Calculated properties

Calculations on the gas-phase reaction LuCl3 → LuCl2 + Cl with a collision-limit estimate on ωB97M-V//PBE0-D3(BJ) (remark: not checked against measurements) yield a common logarithm of an upper bound on the high-pressure-limit rate constant in s⁻¹ at 200 °C of -39.2, a common logarithm of an upper bound on the high-pressure-limit rate constant in s⁻¹ at 300 °C of -29.4 and a common logarithm of an upper bound on the high-pressure-limit rate constant in s⁻¹ at 400 °C of -22.5.